Computed values

* Y3GeN3O2 [Fmm2, No. 42]: PBEsol mean electron mass 0.66 electron masses
* MgVAsO6 [Cm, No. 8], -0.75% uniaxial deformation along [001]: r²SCAN (remark: doubtful) mean electron mass 3.01 electron masses
* Zn3SSe2 [Cmc21], -1.5% biaxial strain in the (100) plane: PBEsol mean electron mass 0.12 electron masses
* ordered Mg0.5Zn0.5O [P3m1, No. 156], (0001) biaxial strain, ε = -0.8%: PBE mean electron mass 0.26 electron masses
* Sc2Ge2S5 [P-3m1, No. 164]: rev-vdW-DF2 mean electron mass 0.38 electron masses
* In2Al5Sb7 [I-4m2, No. 119]: PBEsol mean electron mass 0.06 electron masses
* berlinite AlPO4 [P3121], +2% biaxial strain in the (0001) plane, other dimensions held: LDA mean electron mass 0.53 electron masses
* Ge2ZrHfO6 [P4/mmm, No. 123]: PBE (remark: doubtful) mean electron mass 0.29 electron masses
* ZnSnS3 [R-3, No. 148]: PBE+D3(BJ) mean electron mass 0.13 electron masses
* hexagonal CsMgCl3 [P63/mmc, No. 194], (0001) biaxial strain, ε = +0.5%: PBE mean electron mass 0.39 electron masses
* InAlS3 [Cm, No. 8]: LDA (remark: doubtful) mean electron mass 0.40 electron masses
* KHAs2O6 [P21/c]: PBE mean electron mass 0.56 electron masses
* Mg2GeSnN4 [Pc], +2% biaxial strain in the (001) plane: PBE mean electron mass 0.18 electron masses
* SnWO5 [Pmn21, No. 31], +3% uniaxial deformation along [100]: PBE mean electron mass 0.68 electron masses
* SrAl6HfO12 [C2, No. 5], (001) biaxial strain, ε = -0.75%: PBE mean electron mass 0.62 electron masses
* ordered Ge0.5Sn2.5N4 [F-43m, No. 216]: r²SCAN mean electron mass 0.12 electron masses
* CdMnS2 [Cm]: vdW-DF-cx mean electron mass 1.81 electron masses
* In2Ga3P5 [R3m]: r²SCAN mean electron mass 0.15 electron masses
* SiC [P3m1, No. 156]: PBE+D3(BJ) mean electron mass 0.35 electron masses [experimental value: SiC (phase not stated): electron mass = 0.6 m_e]
* SnSi2O6 [C2, No. 5], fixed TiSi2O6 cell: PBE+SOC mean electron mass 0.63 electron masses
* Sc2InGa2N5 [R3m, No. 160]: r²SCAN mean electron mass 0.48 electron masses
* CdGe2I6 [P-3m1]: LDA mean electron mass 0.54 electron masses
* K2Sn2Se5 [C2/c, No. 15], pressure: 1.5 GPa: PBEsol mean electron mass 0.49 electron masses
* SrCaGaTaO6 [I-4, No. 82], +3.6% biaxial strain in (001), no Poisson relaxation: PBEsol mean electron mass 0.64 electron masses
* LaYScBiO6 [Pm]: PBEsol mean electron mass 1.01 electron masses
* Al2PAs [P3m1], +1% uniaxial strain along [0001]: PBE mean electron mass 0.34 electron masses
* S [P3221, No. 154]: r2SCAN+D3(BJ) mean electron mass 1.33 electron masses
* TiO2(B) [C2/m]: r²SCAN mean electron mass 2.11 electron masses [experimental value: TiO2 (anatase, I41/amd): electron mass = 1 m_e (smallest effective mass, slightly oxygen-deficient)]
* Ba2NiCl4I2 [I4/mmm, No. 139]: PBEsol (remark: doubtful) mean electron mass 1.13 electron masses
* WMoS3Se, sheet, +1.6% uniaxial strain in its plane, at right angles to a shortest lattice vector: GFN1-xTB (tight binding) mean electron mass 0.51 electron masses
* ZrSn2GeSi2N8 [Pm, No. 6], ε = -4.5% along [001], all other strain components zero: LDA mean electron mass 0.32 electron masses
* Sc2O3 [R3m, No. 160], +1.2% uniaxial deformation along [11-20]: PBE (remark: doubtful) mean electron mass 0.89 electron masses